Calculated properties

With HSE06+SOC, we obtain for holes in BiSb3Te6 (space group R3m) a Seebeck coefficient at 300 K (doping 1e+21 per cm³) of 11 μV/K.